First-principles data

RPBE on rescaled r2SCAN geometries run on hexagonal Ru in P63/mmc, decohesion at a (0001) layer of lead atoms substituting for ruthenium, 3.95 Pb per nm² or 1 per 4 primitive cells of the plane, neutral cell, cut between atomic planes 2.13 Å apart (remark: not checked against measurements; may be of another magnetic state) finished: change in work of separation per Pb solute atom vs. the undoped crystal, without surface relaxation = -2.30 eV, maximum traction under rigid separation (estimated at the r2SCAN peak-traction opening) = 26.4 GPa, relative change in maximum cleavage stress with respect to the pristine crystal, estimated at the separation where the r²SCAN traction peaks = -24.5 %
DFT-r2SCAN run on cubic Mo in Im-3m, decohesion at a (100) layer of lead atoms substituting for molybdenum, 2.52 Pb per nm² or 1 per 4 primitive cells of the plane, neutral cell, cut between atomic planes 1.58 Å apart (remark: not checked against measurements; r2SCAN probably overstates the clean faces' magnetism) finished: change in work of separation per Pb solute atom vs. the undoped crystal, without surface relaxation = -3.67 eV, theoretical cohesive strength for rigid-block separation = 34.8 GPa, relative change in cohesive strength (peak traction) vs. the pure crystal = -18.8 %